1. AlN(0001) surface with three F atoms per four surface Al atoms, N atom (bonded to 2 C and Si, and to Al of the surface) of intact adsorbed SiMe3(NMe2), coverage 1.00 per nm²: PBEsol ΔSCF on r2SCAN+rVV10 geometries (remark: its lab check passed, but had no case like this; the slab has an unscreened polarization field; the slab's own field lowers the top's lines by roughly 0.55 eV against the substrate's; a bond of the surface opens) core-level N 1s binding energy (from the vacuum level of the adsorbate-free surface, calibrated to one measured line) 405.68 eV, core-level N 1s binding-energy shift (relative to the substrate's own line) 2.21 eV
2. reaction H₂* → 2 H* on Ru(10-15) precovered with 2.4 Me-amd per nm², 1.69 nm² cell, Me-amd: N,N'-dimethylacetamidinate: harmonic transition-state theory on rev-vdW-DF2 (remark: this method missed its lab check on clean surfaces' barriers) log10 of the backward rate constant in s⁻¹ (300 °C, per site at unit coverages) 4.9
3. hafnon (HfSiO₄), hydrogen–phosphorus defect pair (Hᵢ–P_Si), charge 0, atom: Hf with 8 O at 2.10 to 2.29 Å, 3.1 Å from the defect: r2SCAN ΔSCF (remark: such values missed their lab check, which had only other elements; the frozen core may make Hf's shifts 10 to 20% too large) core-level Hf 4f binding-energy shift (relative to the perfect crystal) -0.27 eV, initial-state part of the Hf 4f shift (relative to the perfect crystal) -0.26 eV, final-state (screening) part of the Hf 4f shift (relative to the perfect crystal) -0.01 eV
4. wz-GaN:Zn,Zr with 8.33% Zn and 8.33% Zr as percentages of all cation sites, (0001) film at +2% biaxial strain, one quasi-random Ga40Zn4Zr4N48 cell: r2SCAN+rVV10 volume per cation site 24.00 Å³, c/a ratio 1.559, mean internal parameter u 0.3861, mean in-plane stress (positive if tensile) 7.4 GPa